Simulation summary

Ba3PtO4 (space group I4/mmm)
functional: evGW0@r2SCAN
calculated E_g (direct): 2.944 eV

ZnSiSb2 (space group I-42d), -0.5% biaxial strain in the (100) plane
functional: HSE06 hybrid DFT
calculated E_g (direct): 1.319 eV
strain energy E_s: 0.404 meV per atom
avg. in-plane stress (+ = tension): -0.474 GPa

tetragonal Cd2STe (space group P-4m2), +2.4% [100] uniaxial strain
functional: r2SCAN meta-GGA
calculated E_g (direct): 0.894 eV

orthorhombic AuCOBr (space group Pmmn)
functional: SOGGA11-X
calculated E_g (direct): 6.365 eV

monoclinic SbScSe2Te (space group Cm)
functional: HSE12
calculated E_g (direct): 1.575 eV

tetragonal Al2GaP2As (space group I-4m2)
functional: PBEsol+D3(BJ)
calculated E_g (direct): 1.627 eV

monoclinic Cd5MgS6 (space group Cm), -3.6% biaxial strain parallel to (010)
functional: BEEF-vdW
calculated E_g (direct): 1.372 eV

rhombohedral SnZnP2 (space group R3m)
functional: HSE06 hybrid DFT
calculated E_g (direct): 0.471 eV
lab value: SnZnP2 (I-42d): band gap = 1.66 eV (298 K, direct)